Calculated properties

[rev-vdW-DF2] Au_3 cluster on α-cristobalite SiO₂(101) with 4.9 single silanols per nm², lowest form found, unreacted with the surface (remark: the same calculation in r2SCAN+rVV10 missed its lab check): binding energy per atom against isolated adatoms (positive if bound) = 1.25 eV, energy per atom relative to the bulk metal = 1.76 eV, binding energy per atom against free atoms (positive if bound) = 1.61 eV
[rev-vdW-DF2] atomic C adsorbed on Ru(10-15) precovered with 8.9 CO per nm², 1.35 nm² cell (remark: the search may have missed a lower arrangement of the layer): net Bader charge on the adsorbate = -0.75 e, work function change on adsorption = -0.07 eV, highest harmonic wavenumber of the adsorbate = 613 cm-1
[r2SCAN-D4//ωB97X-D3(BJ)] gaseous Mo(CO)(PMe3)⁺, sextet, cation of: carbonyl(trimethylphosphine)molybdenum: electronic energy of the quartet relative to the sextet = 0.09 eV
[DD-r2SCAN] β-Ga2O3 (C2/m), F on O's site next to interstitial H, in its lowest form at each charge (remark: the pair may not be bound; not checked against measurements): lowest principal value of the elastic dipole (positive if it expands the crystal) (charge +2, Fermi level at the valence band top) = 2.0 eV, middle principal value of the elastic dipole (positive if it expands the crystal) (charge +2, Fermi level at the valence band top) = 6.3 eV, highest principal value of the elastic dipole (positive if it expands the crystal) (charge +2, Fermi level at the valence band top) = 7.0 eV
[DFT-r2SCAN] O interstitial in low-density amorphous InGaZnO₄ (5.24 g/cm³), at a site where it rests at charge 0 as a peroxide ion, with O bonded to Ga at 1.93 Å, Zn at 2.25 Å, In at 2.48 Å, and O bonded to Zn at 2.11 Å, In at 2.15 Å, Zn at 2.38 Å (remark: a learned potential made the glass; not checked against measurements, and a related check on crystals missed; a single hole may be bound too weakly; one site in one model; a lower form of another sort isn't counted): effective correlation energy U = -0.11 eV
[ωB97M-V//r2SCAN+rVV10] HfCl4 adsorbed on chlorinated α-Al2O3(0001), with 5.1 terminal Cl and 5.1 bridging OH per nm², coverage 0.73 per nm², intact (remark: not checked against measurements): adsorption energy (negative if bound) = -0.42 eV
[HISS] an O vacancy with added 2 H near the interface of amorphous Al2O3 on amorphous InGaZnO4, 1.6 Å into the amorphous InGaZnO4 from interface 2 (remark: one site in one model; the glass itself may hold the carrier; the passivant doesn't stay bonded at the defect; a nearby site is lower; a lower state of another sort isn't counted; includes a wider rearrangement of the stack; an unsure charge correction; the same calculation in HSE06 missed its lab check): transition level above valence band of amorphous InGaZnO4 (+4/+2) = 3.00 eV
[r2SCAN+rVV10] HF-dosed m-HfO₂(1̄11), initially clean, at an uptake of 6.9 HF nm⁻², 1.31 nm² cell (remark: a rebuilt layer, which a real surface needn't reach): highest occupied level of the slab (relative to vacuum) = -7.27 eV, lowest unoccupied level of the slab (relative to vacuum) = -2.87 eV
[DFT-r2SCAN] indium arsenide (F4̄3m), Ca substituting for In at the (111) coherent twin boundary, a rotation twin, charge -1 (remark: not checked against measurements): segregation energy (on the site nearest the fault plane, negative if bound, from the side of the polar fault on which the guest's energy is lower) = -0.045 eV
[RPBE on r2SCAN+rVV10 geometries] single K atom on freestanding monolayer 1H-WS₂ with an O_S substitutional defect in the upper face (remark: the same calculation in r2SCAN+rVV10 missed its lab check): binding energy (at its deepest site, against the free atom, positive if bound) = 1.11 eV, energy relative to the free atom (at the transition state for passing through) = 10.26 eV, energy relative to an adatom on the pristine sheet (at its deepest site) = -0.36 eV, energy relative to an adatom on the pristine sheet (at the transition state for passing through) = 11.01 eV
[rev-vdW-DF2] reaction MoO(acac)2(OH)* → MoO(acac)2* + OH* on Mo(321), acac: acetylacetonate (remark: this method missed its lab check): activation barrier from the adsorbed reactant = 0.25 eV
[RPBE//r2SCAN+rVV10] otherwise clean Si(001)-2×1, with one Ge atom in the nearest like top site that isn't bonded to the site, reaction PH2* → PH* + H* (decomposition of an adsorbed fragment; the group's H moves to a surface Si atom that is two bonds from its site, and its P atom bonds to a surface Ge atom that is two bonds from its site) at the two atoms of one dimer (Si-PH2 and Si-H), 2.36 nm² cell (remark: not checked against measurements; a bare dimer is flat rather than buckled in some state; its electronic state is in doubt): reaction energy = 0.29 eV